{"formula": "CuMg2Ca2P3", "sg": "#194", "case": "neutral calcium-site vacancy, 48-atom cell, from the pure elements", "xc": "SevenNet-l3i5+D3(BJ) (machine-learned potential)", "defect formation energy [eV]": 3.83}
{"formula": "Mo3Ti5N4", "sg": "#25", "case": "neutral interstitial titanium, 24-atom cell, from the pure elements", "xc": "HSE06", "remark": "doubtful: it includes the strain energy of another functional's geometry", "defect formation energy [eV]": 4.49}